Computed values

Q: What does GGA-PBEsol give for tetragonal Li₂NaTe₃Tl in P4/mmm (remark: doubtful: the cell and its end members may not have kept one structure)?
A: The energy of mixing from Li3TlTe3 and Na3TlTe3 in the Pm-3m structure is 3.632 meV/atom.